DFT results

Formula & Symmetry & Method & Result & measured \\
\hline
BaZnBO$_{3}$ & R-3m, No. 166 & HSE06+D3 & net spin moment 0.00 μB per atom & - \\
Zr$_{7}$Ir$_{3}$ & P4/mbm, No. 127 & DFT-r2SCAN & net spin moment 0.00 μB per atom & - \\
BaSr$_{3}$H$_{4}$I$_{4}$ & Pmm2, No. 25 & r2SCAN+rVV10 & heat of formation -1.40 eV per atom & - \\
W$_{3}$P & I-42m, No. 121 & DFT-r2SCAN & theoretical electronic band gap 0.00 eV & W3P (I-4): band gap = 0 eV (a metal, no gap) \\